Computed values

1. SrPt2ZnGe (I-4m2, tetragonal): PET-OMAD-S (machine-learned potential) min. optical phonon freq. at Γ (imag. as negative) 69.54 1/cm
2. Zr4PtAg (P4/mmm, tetragonal): PBEsol min. optical phonon freq. at Γ (imag. as negative) 73.59 1/cm
3. MgZr3Pt2PdIn2 (Amm2): SevenNet-0 (machine-learned potential) min. optical phonon freq. at Γ (imag. as negative) 52.04 1/cm
4. CuHfP2 (P4/nmm, tetragonal): WC min. optical phonon freq. at Γ (imag. as negative) 67.62 1/cm
5. Ca3PtAl3Sn2 (P-62m): PET-MAD-S 1.6 (machine-learned potential) min. optical phonon freq. at Γ (imag. as negative) 79.67 1/cm
6. ZrNb2Mo2 (Cmcm, orthorhombic): PET-MAD-S 1.6 (machine-learned potential) min. optical phonon freq. at Γ (imag. as negative) 64.08 1/cm
7. Sr2Ga2Ge (C2/m, monoclinic): PBEsol min. optical phonon freq. at Γ (imag. as negative) 36.76 1/cm
8. LuH2Br (R-3m, rhombohedral): PET-OMAD-S+D3(BJ) (machine-learned potential) min. optical phonon freq. at Γ (imag. as negative) 54.02 1/cm
9. Ag3Cu (P4/nmm, tetragonal): PBEsol min. optical phonon freq. at Γ (imag. as negative) 50.40 1/cm
10. Ti2V2Mn (I4/mmm, tetragonal): PBEsol min. optical phonon freq. at Γ (imag. as negative) 80.49 1/cm
11. Zr4C2SbS (P-6m2, hexagonal): PBEsol min. optical phonon freq. at Γ (imag. as negative) 90.96 1/cm
12. La8CuSn2 (P-1): PET-OMAD-S (machine-learned potential) min. optical phonon freq. at Γ (imag. as negative) 42.69 1/cm
13. Ti2TaNi2Al5 (P4/mbm, tetragonal): EAM (force field) (remark: doubtful: it relaxed to a cell whose proportions differ from the given one's by over 8%) min. optical phonon freq. at Γ (imag. as negative) -25.81 1/cm
14. CsRbTlSb (Imm2, orthorhombic): PBEsol min. optical phonon freq. at Γ (imag. as negative) 36.12 1/cm
15. LaYAl2 (P4/mmm, tetragonal): PBEsol min. optical phonon freq. at Γ (imag. as negative) 97.61 1/cm
16. Pd2Ni (I4/mmm, tetragonal): MEAM (force field) min. optical phonon freq. at Γ (imag. as negative) 118.5 1/cm